DFT results

HISS gives an O vacancy near the interface of amorphous Al2O3 on amorphous SiO2 (5.2 Å into the amorphous Al2O3 from interface 1, at a site bonded to 4 Al) (remark: one site in one model; a metastable level in HSE06; includes a wider rearrangement of the stack; not converged with the cell's size; the same calculation in HSE06 missed its lab check) a transition level above valence band of amorphous Al2O3 (+1/0) of 4.46 eV.